Q: What does DFT-r2SCAN give for LiAlSiS4 in I-4?
A: The formation energy per atom is -1.16 eV per atom.

Q: What does isotropic Eliashberg theory in PBEsol give for ThPt2B2C in I4/mmm?
A: The superconducting T_c within the isotropic approximation to Eliashberg theory is 8.6 K.
Measurements on ThPt2B2C (I4/mmm) find a superconducting temperature of 6 K.

Task: estimate the DFT-HSE06 result for monoclinic Li3InCl6 in C2/m.
Answer: calculated direct gap E_g^dir 4.92 eV

Task: estimate the DFT-r2SCAN result for NaZnF3 (sodium zinc fluoride) in Pnma.
Answer: ε_∞ 2.19, frequency of the lowest-lying optical mode 72 cm⁻¹, ω_max(Γ) with LO–TO splitting 509 cm⁻¹ and frequency ω for in-phase motion of sodium and its periodic copies 196 cm⁻¹